gas-phase dissociative electron attachment e⁻ + Ni(MeCp)(allyl) → Ni(allyl)⁻ + MeCp / B2GP-PLYP-D3(BJ)//ωB97X-D3(BJ) (remark: not checked against measurements) / thermodynamic threshold energy at 0 K 3.62 eV